Task: estimate the r2SCAN+rVV10 result for CsHfCl5 in Immm.
Answer: hole effective mass along b 1.8 m0, effective mass of holes in the a direction 5.1 m0 and hole effective mass along c 13 m0

Task: estimate the r2SCAN result for tetragonal TbDyP2O8 in I-4m2, no. 119.
Answer: in-plane (ab) hole effective mass 2.4 m0 and hole effective mass along c 8.3 m0

Q: What does r2SCAN give for trigonal W2NaCs3O8 in P-3m1, no. 164?
A: The in-plane (ab) hole effective mass is 20 m0 and the hole effective mass along c is 4.4 m0.

Q: What does r2SCAN+rVV10 give for monoclinic ThPbTl2Se4 in P2/m, no. 10?
A: The hole effective mass along b is 0.20 m0, the hole effective mass along a direction 4° from [101] is 0.27 m0 and the hole effective mass along a direction 8° from [10−1] is 2.4 m0.